PET-OMat-S (machine-learned potential) run on NaCl-type barium selenide, -3% uniaxial strain along [111], other dimensions held finished: elastic strain energy = 5.915 meV atom⁻¹, applied uniaxial stress (σ > 0 for tension) = -1.698 GPa